Computed values

| Crystal | System | Theory | Remark | Change in transition-state energy from the clean surface, with both energies relative to the gas [eV] |
|---|---|---|---|---|
| O₂* dissociation to 2 O* on the Rh(111) surface covered with 1.9 EtCp per nm² | in-plane cell area 1.57 nm² | rev-vdW-DF2 | this method missed its lab check on clean surfaces' barriers; the clean surface's value is doubtful; the clean surface's cell may differ in width | -0.29 |